formula  space group  functional  computed min. direct gap [eV]
rhombohedral Mg14Cd10Zn3Se26  R3m  HSE  2.27